| formula | space group | functional | K<sub>0</sub> [GPa] |
|---|---|---|---|
| YBaTe2 | R-3m | r²SCAN+rVV10 | 48 |
| BaAgZnAs<sub>2</sub> | I-4m2, #119 | r2SCAN | 54 |
| Ca<sub>2</sub>BiSbO<sub>6</sub> | R-3, #148 | r2SCAN | 131 |
| C<sub>13</sub>H<sub>15</sub>NO<sub>3</sub> | P-1, #2 | r²SCAN+rVV10 | 13 |
| MoPt6Cu | P4/mmm | r2SCAN | 264 |
| Ba<sub>2</sub>Ir<sub>2</sub>InSn<sub>3</sub> | Cm, #8 | r2SCAN | 62 |
| Hf<sub>4</sub>InAlN<sub>2</sub> | P-6m2, #187 | r2SCAN | 161 |
| C2H5O3Re | P21/c | r²SCAN+rVV10 | 14 |
| HfRhPtCu | Pmmm | r2SCAN | 214 |
| BiHfGe<sub>2</sub>O<sub>8</sub> | I-4m2, #119 | r2SCAN | 181 |
| LaMgMnGe2 | I-4m2 | r2SCAN | 72 |
| Sc<sub>3</sub>MnIr<sub>4</sub> | P4/mmm, #123 | r2SCAN | 186 |